When La4 N7 Ni1 Zr2 in Immm, No. 71 is calculated with r²SCAN, the cell volume per atom is 16.6 Å^3/atom.
We ran HSE on Co1 O4 Si1 in I-4, No. 82 and found that its maximum local moment m_max is 3.17 μB, its saturation magnetization is 0.00 T and its min(E_non-FM) − EFM is -22 meV per magnetic atom.